CdGeO3 (C2/c), (001) surface, 7.9 Å film; DFT (LDA); calculated bandgap: 0.90 eV
VNi2Ga (Fm-3m), Ti substituting for V, 1 in 8; DFT-HSE06 (remark: doubtful: it includes the strain energy of another functional's geometry); energy of substitution: -0.96 eV
Sb2SSe2 (C2/m, No. 12); rev-vdW-DF2; reflectance at 589 nm: 60.59 %; n at 589 nm: 5.507; extinction coefficient at 589 nm: 3.682; n at 193 nm: 0.929; extinction coefficient at 193 nm: 1.386
WTaAs3 (C2/m); DFT-r2SCAN; a: 13.77 angstrom; cell length b: 3.332 angstrom; unit-cell parameter c: 9.960 angstrom; ρ: 10.67 g cm⁻³; mean NN distance: 2.531 angstrom; conventional unit-cell parameter β: 126.6 °
AlGaIn6N8 (Cm, No. 8), neutral point defect Va_N (site 3 of 8), 32-atom supercell, referenced to the pure elements; DFT-HSE06 (remark: doubtful: it includes the strain energy of another functional's geometry); energy of formation: 3.11 eV
ZnCu2Au (I-4m2, No. 119); DFT-HSE06; DOS within ~0.2 eV of EF: 0.231 states/eV per atom; mean Fermi velocity ⟨vF⟩: 14.10 10⁵ m/s
Cs2OsO2F4 (C2/m), neutral O vacancy, 36-atom cell; r2SCAN+D3(BJ)-ATM (remark: doubtful: differences from other cells or methods may come from unequal k-meshes, smearings or other settings); highest spin moment of any atom: 0.829 Bohr magnetons
Hf2FeCu (Fm-3m); DFT-r2SCAN; DOS within ~0.4 eV of EF: 0.672 states/eV per atom; spin polarisation in the vicinity of the Fermi level: -6.86 %; highest spin moment of any atom: 1.528 Bohr magnetons
AgScAs2(101) slab (P4/nmm, No. 129), film thickness 10.7 Å; DFT-PBEsol; work function φ: 3.51 eV
Pt4Sn (I4/m), (100) surface, 9.4 Å film; DFT-PBEsol; surface energy σ: 1.62 J m⁻²
stannite SnZnCu2S4, point defect W_Sn, 1-in-5 replacement; optB86b-vdW (remark: doubtful: it includes the strain energy of another functional's geometry); energy of substitution: 1.45 eV
Ta2Zr4Si3C2 (C2, No. 5); DFT-PBEsol; mean atomic volume: 16.5 Å^3/atom
CaRuRhAs2 (I-4m2); DFT-r2SCAN; mean atomic volume: 18.6 Å^3/atom
CoFeSb4 (P2/m, No. 10), neutral point defect Fe_Sb (next to 2 Co and 1 Fe), 24-atom supercell, referenced to the pure elements; DFT-PBEsol; energy of formation: 2.76 eV
Ta3MoVSe10 (R3m), neutral Se vacancy (site 2 of 10), 45-atom cell; HSEsol; net spin magnetic moment per cell: 6.199 Bohr magnetons; highest spin moment of any atom: 1.859 Bohr magnetons
Ba2CaTaO6 (C2/m); DFT-r2SCAN; enthalpy of formation: -3.09 eV atom⁻¹
Nb2Hf2CN2 (C2, No. 5); DFT-HSE06; DOS within ~0.4 eV of EF: 0.304 states/eV per atom
Cd3Mg2S4Te (I-4m2, No. 119), point defect Ga_Cd (next to 4 S), 1-in-15 replacement; DFT-PBEsol; energy of substitution: 0.92 eV
VTe2H (R3m, No. 160), point defect Nb_V, 1-in-13 replacement; mTASK; calculated largest gap near EF: 1.082 eV; calculated gap between the highest occupied and lowest unoccupied levels: 1.082 eV
Al4P3As (Amm2, No. 38), neutral point defect Va_P (site 1 of 4), 32-site supercell; vdW-DF-C09; highest spin moment of any atom: 0.171 Bohr magnetons
ErCoGa5 (P4/mmm), neutral Co vacancy, 28-atom cell; DFT-PBEsol; avg. 1NN radial relaxation around the defect (+ outward, − inward): -0.040 angstrom; maximum host-atom displacement: 0.042 angstrom
V2ScBaO8 (P-3m1, No. 164), neutral point defect Va_O (1-fold site), 36-atom supercell, referenced to the pure elements; DFT-HSE06 (remark: doubtful: it includes the strain energy of another functional's geometry); energy of formation: -2.74 eV
SnGe4(110) slab (I41/a, No. 88), 9.8 Å film with H-terminated surfaces; DFT-PBEsol; surface energy referenced to the bulk and molecular H2: 0.465 J m⁻²
Ag3Pt(010) slab (C2/m, No. 12), film thickness 8.5 Å; DFT-r2SCAN; mean NN distance: 2.762 angstrom; separation of the film's two opposite outermost atomic planes: 7.153 angstrom; minimum interatomic distance: 2.648 angstrom